Computed values

1. film of nickel (111) on YLF (112): r2SCAN+rVV10 (remark: this method failed a lab check: a work of adhesion's change between two substrates) W_sep 0.600 J/m^2, adhesion energy W_ad (capped at twice the metal's surface energy) 0.596 J/m^2, Young–Dupré contact angle 139 °
2. cubic MgPd (110)/monoclinic strontium metasilicate (111̄) interface: r2SCAN+rVV10 (remark: this method failed a lab check: work of separation) W_sep 0.735 J/m^2